Within DFT (PBEsol), ZrTiTa$_{12}$W$_2$ (Fm$\bar{3}$, cubic) (+2% uniaxial strain along [110]) is found to have a volume per atom of 18.0 A^3/atom.